{"compound": "monoclinic Lu2IrGe2", "space_group": "C2/m, #12", "method": "PBEsol+DMFT at 600 K with a fixed double counting", "magnetic-ion contribution to the states at the poorer edge of the DMFT gap (0 if there is no gap or a wide band sets it) [%]": 0.00}
{"compound": "rhombohedral AgNiCo3O8", "space_group": "R-3m, #166", "method": "r2SCAN meta-GGA", "heat of formation [eV atom⁻¹]": -0.99}
{"compound": "Sc3Se4", "space_group": "Cmmm", "method": "the RPA on formation and cohesion (on r2SCAN's orbitals)", "RPA-calculated E_form [eV atom⁻¹]": -1.90, "E_coh (RPA) [eV atom⁻¹]": 4.94}
{"compound": "trigonal CaAlSiH", "space_group": "P3m1, #156", "method": "G0W0 with the Wannier-Mott model (from r2SCAN)", "remark": "estimated for the indirect exciton, with the direct one at 1.82 eV, and with the binding by the Wannier-Mott model", "calculated optical band gap (G0W0-BSE) [eV]": 1.15}